r2SCAN+rVV10 gives HfCp2Me2 adsorbed on Ru(0001), with a quarter layer of O in hcp hollows (2×2) (coverage 0.99 per nm², reacted: split into HfC11H13 (on O) and CH3 (on Ru), 1 Hf-C bond opened) (remark: not checked against measurements; other products may be lower) an energy change on reactive adsorption of the gas-phase molecule (negative if exothermic) of -2.64 eV.
r2SCAN+rVV10 predicts that SiBr4 adsorbed on bare anatase TiO2(101) (coverage 0.86 per nm², reacted: split into SiBr3 (on O and Ti) and Br (on Ti), 1 Br-Si bond opened) (remark: not checked against measurements; other products may be lower) has an energy change on reactive adsorption of the gas-phase molecule (negative if exothermic) of -1.66 eV.
r2SCAN+rVV10 gives SiH2Cl2 adsorbed on the hydroxylated bixbyite In2O3 (111) surface (3.4 bridging OH nm⁻²) (coverage 0.56 per nm², reacted: split into SiHCl2 (on O) and H (on O), 1 Si-H bond opened) (remark: not checked against measurements; electrons probably enter the slab's conduction band, so it's sensitive to the cell and method; other products may be lower) an energy change on reactive adsorption of the gas-phase molecule (negative if exothermic) of -1.33 eV.
r2SCAN+rVV10 gives EtSH adsorbed on bare W(110) (coverage 0.88 per nm², reacted: split into C2H5S (on W) and H (on W), 1 S-H bond opened) (remark: this method missed its lab check; other products may be lower) an energy change on reactive adsorption of the gas-phase molecule (negative if exothermic) of -3.74 eV.
RPBE-D3//r2SCAN+rVV10 predicts that TiCl4 precursor or reactant on an unpassivated monoclinic ZrO2(001) surface (coverage 0.93 per nm², reacted: split into TiCl3 (on O and Zr) and Cl (on Zr), 1 Ti-Cl bond opened) (remark: not checked against measurements; the surface is metastable, as it has a lower form; other products may be lower) has an energy change on reactive adsorption of the gas-phase molecule (negative if exothermic) of -2.86 eV.
r2SCAN+rVV10 predicts that WCl5 adsorbed on hydroxylated α-Al2O3(0001), with 15.3 bridging OH per nm² (coverage 0.73 per nm², reacted: WOHCl5 (with OH from the surface, unbound)) (remark: not checked against measurements; other products may be lower) has an energy change on reactive adsorption of the gas-phase molecule (negative if exothermic) of -1.50 eV.
rev-vdW-DF2//r2SCAN+rVV10 predicts that MoOCl4 on a Si(100)-(2×1) slab whose dimer atoms each carry one H (coverage 0.85 per nm², reacted: split into MoCl4 (on H) and O (on Si), 1 Mo-O bond opened) (remark: not checked against measurements; other products may be lower) has an energy change on reactive adsorption of the gas-phase molecule (negative if exothermic) of -1.64 eV.
r2SCAN+rVV10 predicts that W(NtBu)2(NMe2)2 adsorbed on bare Mo(110) (coverage 0.65 per nm², reacted: split into WC10H24N3 (on Mo) and C2H6N (on Mo), 1 W-N bond opened) (remark: this method missed its lab check; other products may be lower) has an energy change on reactive adsorption of the gas-phase molecule (negative if exothermic) of -5.46 eV.
vdW-DF2 gives trimethyl(pyrrolidino)silane adsorbed on bare Co(0001) (coverage 0.68 per nm², reacted: split into SiC6H14N (on Co) and CH3 (on Co), 1 Si-C bond opened) (remark: the same calculation in r2SCAN+rVV10 missed its lab check; other products may be lower) an energy change on reactive adsorption of the gas-phase molecule (negative if exothermic) of -0.33 eV.
ωB97M-V//r2SCAN+rVV10 gives O3 on an aminated monoclinic HfO2(001) slab with 3.8 bridging NH2 and 3.8 bridging OH per nm² (coverage 0.95 per nm², reacted: split into O2H (with H from the surface, on Hf) and NOH2 (with NH2 from the surface, unbound), 1 O-O bond opened) (remark: not checked against measurements; the surface is metastable, as it has a lower form; other products may be lower) an energy change on reactive adsorption of the gas-phase molecule (negative if exothermic) of -1.13 eV.
r2SCAN+rVV10 gives SiH2I2 on a Ge(100)-(2×1) slab whose dimer atoms each carry one Cl (coverage 0.78 per nm², reacted: split into SiH2ClI (with Cl from the surface, unbound) and I (on Ge), 1 I-Si bond opened) (remark: not checked against measurements; other products may be lower) an energy change on reactive adsorption of the gas-phase molecule (negative if exothermic) of -0.74 eV.
ωB97M-V//r2SCAN+rVV10 predicts that MeOH adsorbed on bare β-Si3N4(0001) (coverage 0.67 per nm², reacted: split into CH3O (on Si) and H (on N), 1 O-H bond opened) (remark: not checked against measurements; the surface is metastable, as it has a lower form) has an energy change on reactive adsorption of the gas-phase molecule (negative if exothermic) of -4.01 eV.
r2SCAN+rVV10 predicts that AlMe2Cl adsorbed on bare wurtzite ZnO(10-10) (coverage 0.75 per nm², reacted: split into AlCH3Cl (on O and Zn) and CH3 (on Zn), 1 Al-C bond opened) (remark: not checked against measurements; counts from the monomer, though the vapour can be largely dimers; other products may be lower) has an energy change on reactive adsorption of the gas-phase molecule (negative if exothermic) of -3.26 eV.
vdW-DF2 gives SiCl4 on clean NiSi(010) (Pnma setting, b the shortest axis) (coverage 0.89 per nm², reacted: split into SiCl3 (on Ni and Si) and Cl (on Si), 1 Si-Cl bond opened) (remark: not checked against measurements; the thin slab distorts; the surface is metastable, as it has a lower form; other products may be lower) an energy change on reactive adsorption of the gas-phase molecule (negative if exothermic) of -1.42 eV.
vdW-DF2 gives GaMe3 adsorbed on bare TiN(111), ending in Ti (coverage 1.08 per nm², reacted: split into GaCH3 (on Ti) and 2 × CH3 (on Ti), 2 Ga-C bonds opened) (remark: the same calculation in r2SCAN+rVV10 missed its lab check; other products may be lower) an energy change on reactive adsorption of the gas-phase molecule (negative if exothermic) of -4.29 eV.
r2SCAN+rVV10 gives AlCl3 adsorbed on bare tetragonal W2N(001), of the β-Mo2N type (coverage 0.68 per nm², reacted: split into AlCl2 (on W) and Cl (on W), 1 Al-Cl bond opened) (remark: this method missed its lab check; counts from the monomer, though the vapour can be largely dimers; the surface is metastable, as it has a lower form; other products may be lower) an energy change on reactive adsorption of the gas-phase molecule (negative if exothermic) of -3.99 eV.
ωB97M-V//r2SCAN+rVV10 gives SiH3(NMe2) adsorbed on bare AlN(10-10) (coverage 1.08 per nm², reacted: split into SiC2H8N (on Al and N) and H (on Al), 1 Si-H bond opened) (remark: not checked against measurements; other products may be lower) an energy change on reactive adsorption of the gas-phase molecule (negative if exothermic) of -4.16 eV.
r2SCAN+rVV10 gives atomic O adsorbed on α-cristobalite SiO2(101) with 4.9 Si-H per nm² (coverage 0.61 per nm², reacted: OH (with H from the surface, on Si)) (remark: not checked against measurements; other products may be lower) an energy change on reactive adsorption of the gas-phase molecule (negative if exothermic) of -6.43 eV.
ωB97M-V//r2SCAN+rVV10 predicts that SiH(NMe2)3 adsorbed on bare amorphous InGaZnO4 (coverage 0.86 per nm², reacted: split into SiC6H18N3 (on O and Zn) and H (on Ga), 1 Si-H bond opened) (remark: not checked against measurements; one small patch, and a learned potential made the glass; other products may be lower) has an energy change on reactive adsorption of the gas-phase molecule (negative if exothermic) of -3.26 eV.
HSE06-D3//r2SCAN+rVV10 predicts that SiCl4 on GaN(10-10) with every surface Ga bonded to one F and every surface N bonded to one H (coverage 1.01 per nm², reacted: split into SiFCl3 (with F from the surface, unbound) and Cl (on Ga), 1 Si-Cl bond opened) (remark: not checked against measurements; other products may be lower) has an energy change on reactive adsorption of the gas-phase molecule (negative if exothermic) of -1.50 eV.
rev-vdW-DF2 predicts that O3 adsorbed on the clean Ti(0001) surface (coverage 0.84 per nm², reacted: split into 3 × O (on Ti), 2 O-O bonds opened) (remark: the same calculation in r2SCAN+rVV10 missed its lab check; the program warned about an electronic state) has an energy change on reactive adsorption of the gas-phase molecule (negative if exothermic) of -19.14 eV.
vdW-DF2 predicts that trisilylamine adsorbed on bare NiAl(110) (coverage 1.08 per nm², reacted: split into Si3NH7 (on Al and Ni) and 2 × H (on Ni), 2 Si-H bonds opened) (remark: the same calculation in r2SCAN+rVV10 missed its lab check; other products may be lower) has an energy change on reactive adsorption of the gas-phase molecule (negative if exothermic) of 0.07 eV.
rev-vdW-DF2 gives HCl adsorbed on bare Ir(111) (coverage 0.98 per nm², reacted: split into Cl (on Ir) and H (on Ir), 1 Cl-H bond opened) (remark: the same calculation in r2SCAN+rVV10 missed its lab check; other products may be lower) an energy change on reactive adsorption of the gas-phase molecule (negative if exothermic) of -1.29 eV.
optB88-vdW predicts that SiHMe3 adsorbed on bare C54-TiSi2(001) (coverage 0.64 per nm², reacted: split into SiC3H9 (on Si and Ti) and H (on Si and Ti), 1 Si-H bond opened) (remark: not checked against measurements; the thin slab distorts; the surface is metastable, as it has a lower form; other products may be lower) has an energy change on reactive adsorption of the gas-phase molecule (negative if exothermic) of -0.97 eV.